Calculations on gamma-Ti3O5 with HSE06 (remark: doubtful: the cell isn't fully relaxed) yield an electronic DOS in a window of about ±0.4 eV centered on the Fermi energy of 0.111 states/eV per atom.
Calculations on Zr_Ti (site 2 of 3) in Ti5MoCo4 [P4/mmm] (1/20 substitution) with PBEsol yield an electronic DOS in a window of about ±0.4 eV centered on the Fermi energy of 1.061 states/eV per atom.
Calculations on Pd_Pt (next to 8 Fe, 1 Ni and 3 Pt) in Fe3Co2Pt4Ni [Pmm2] (1/16 substitution) with r2SCAN yield an electronic DOS in a window of about ±0.4 eV centered on the Fermi energy of 0.683 states/eV per atom, a spin polarization near the Fermi level of -56.07 %, a total spin moment ms of the cell of 61.35 μB and a largest local spin magnetic moment μ_spin of 3.193 μB.
With TASK, we obtain for Ca_Co in cubic Laves phase TiCo2 (1/16 substitution) an electronic DOS in a window of about ±0.4 eV centered on the Fermi energy of 1.296 states/eV per atom.
Calculations on Vac_In× in Ti3In [Pm-3n] (32-atom simulation cell) with PBEsol yield an electronic DOS in a window of about ±0.4 eV centered on the Fermi energy of 1.435 states/eV per atom.
With PBEsol, we obtain for Pd13Si2 [P-1] an electronic DOS in a window of about ±0.4 eV centered on the Fermi energy of 0.865 states/eV per atom.
Calculations on RuPt6Pd [P4/mmm] with r2SCAN-L yield an electronic DOS in a window of about ±0.4 eV centered on the Fermi energy of 1.433 states/eV per atom.
With HSE06, we obtain for Mn_Ta (site 2 of 2) in TaIr [Pmma] (1/12 substitution) an electronic DOS in a window of about ±0.4 eV centered on the Fermi energy of 0.538 states/eV per atom, a spin polarization near the Fermi level of -2.83 %, a total spin moment ms of the cell of 3.781 μB and a largest local spin magnetic moment μ_spin of 4.159 μB.
With LDA, we obtain for Cd substituting for Mg (next to 9 Mg and 3 Zr) in Mg3Zr2 [R-3m] (3.7% Cd) an electronic DOS in a window of about ±0.4 eV centered on the Fermi energy of 0.770 states/eV per atom.
With HSE06, we obtain for CaPtSiGe2 [I4mm] an electronic DOS in a window of about ±0.4 eV centered on the Fermi energy of 0.263 states/eV per atom.
Calculations on Y3CuAl3 [P-1] with HSE06 yield an electronic DOS in a window of about ±0.4 eV centered on the Fermi energy of 0.569 states/eV per atom.
With PBEsol, we obtain for Ta_Sb× in Ta5Sb4 [I4/m] (27-atom simulation cell) an electronic DOS in a window of about ±0.4 eV centered on the Fermi energy of 0.493 states/eV per atom.
With BEEF-vdW, we obtain for Ti_Sc (site 2 of 2) in Sc3ZrPd12 [P4/mmm] (1/6 substitution) an electronic DOS in a window of about ±0.4 eV centered on the Fermi energy of 0.481 states/eV per atom.
With BEEF-vdW, we obtain for Zn substituting for Ga (site 2 of 3) in La2NiGa8 [Cmmm] (1 in 24) an electronic DOS in a window of about ±0.4 eV centered on the Fermi energy of 0.424 states/eV per atom.
With r2SCAN, we obtain for Au_Mg× in Mg2RhAu4 [I4/mmm] (28-atom simulation cell) an electronic DOS in a window of about ±0.4 eV centered on the Fermi energy of 0.364 states/eV per atom.
With HSE06, we obtain for Ge_Al in Sr2CaPt7Al2 [C2/m] (1/6 substitution) an electronic DOS in a window of about ±0.4 eV centered on the Fermi energy of 0.281 states/eV per atom.
With r2SCAN, we obtain for Co_Fe in FePtPdNi5 [P4/mmm] (1/4 substitution) an electronic DOS in a window of about ±0.4 eV centered on the Fermi energy of 0.904 states/eV per atom, a spin polarization near the Fermi level of -61.16 %, a total spin moment ms of the cell of 28.35 μB and a largest local spin magnetic moment μ_spin of 3.191 μB.
Calculations on Hf7Nb13MoW7C21 [R3] with r2SCAN yield an electronic DOS in a window of about ±0.4 eV centered on the Fermi energy of 0.308 states/eV per atom.
With HISS, we obtain for Vac_Ba× (next to 7 Zn) in Ba4AgZn3 [Pmm2] (32-atom simulation cell) an electronic DOS in a window of about ±0.4 eV centered on the Fermi energy of 0.784 states/eV per atom.
Calculations on Vac_Ag× in AgCu2SbTe4 [I-42m] (40-atom simulation cell) with r2SCAN+SOC yield an electronic DOS in a window of about ±0.4 eV centered on the Fermi energy of 0.324 states/eV per atom.
With r2SCAN, we obtain for Ti3PdAl2 [Cmmm] an electronic DOS in a window of about ±0.4 eV centered on the Fermi energy of 0.934 states/eV per atom.
Calculations on In4Se3S2 [C2/m] with optB86b-vdW yield an electronic DOS in a window of about ±0.4 eV centered on the Fermi energy of 0.246 states/eV per atom.
Calculations on ZrAu [P4/nmm] with AM05 yield an electronic DOS in a window of about ±0.4 eV centered on the Fermi energy of 0.554 states/eV per atom.
Calculations on a neutral N interstitial in Zr5N5O2 [C2/m] (36-atom cell) with r2SCAN yield an electronic DOS in a window of about ±0.4 eV centered on the Fermi energy of 0.089 states/eV per atom.
With HSE12s, we obtain for Al_Ni× (next to 8 Al) in IrNi3CuAl5 [P4mm] (40-atom simulation cell) an electronic DOS in a window of about ±0.4 eV centered on the Fermi energy of 0.196 states/eV per atom.
With rMS-RPBEl, we obtain for Nb4IrPd3Si4 [Pm] an electronic DOS in a window of about ±0.4 eV centered on the Fermi energy of 0.506 states/eV per atom.
With LDA, we obtain for Mg_Zn in tetragonal ZnV2O4 (1/4 substitution) (remark: not the ground state) an electronic DOS in a window of about ±0.4 eV centered on the Fermi energy of 0.703 states/eV per atom, a spin polarization near the Fermi level of 68.19 %, a total spin moment ms of the cell of 14.97 μB and a largest local spin magnetic moment μ_spin of 1.705 μB.
Calculations on Fe3Co3Pt [I4mm] with PBEsol yield an electronic DOS in a window of about ±0.4 eV centered on the Fermi energy of 1.069 states/eV per atom and a spin polarization near the Fermi level of -57.44 %.
With r2SCAN+SOC, we obtain for Ta_Nb× in Ta3NbC2N2 [P-6m2] (32-atom simulation cell) an electronic DOS in a window of about ±0.4 eV centered on the Fermi energy of 0.492 states/eV per atom.
With v2-sregTM, we obtain for HfTiSe3Te [P3m1] (remark: doubtful) an electronic DOS in a window of about ±0.4 eV centered on the Fermi energy of 0.373 states/eV per atom.
Calculations on Vac_O× (next to 1 Hf and 2 Nb) in HfNb2TiO8 [C2] (36-atom simulation cell) with HSE06 yield an electronic DOS in a window of about ±0.4 eV centered on the Fermi energy of 0.055 states/eV per atom, a spin polarization near the Fermi level of 9.81 %, a total spin moment ms of the cell of 4.497 μB and a largest local spin magnetic moment μ_spin of 0.755 μB.
With HISS, we obtain for Vac_C× in Nb4AuSiC2 [P-6m2] (32-atom simulation cell) an electronic DOS in a window of about ±0.4 eV centered on the Fermi energy of 0.381 states/eV per atom.